Simulation summary

Within PBEsol, Sr4S3O (space group C2/m, monoclinic) (remark: without LO-TO splitting) is found to have a highest optical phonon frequency at Γ of 303 cm^-1.
Within HSE06, Ga2CuCo (space group I-4m2, tetragonal) (remark: without LO-TO splitting) is found to have a highest optical phonon frequency at Γ of 234 cm^-1.